First-principles data

We ran WC+SOC on Nb2TiHfGe2 in I4mm and found that its D(E) averaged from about 0.2 eV below to about 0.2 eV above EF is 0.523 states/eV per atom.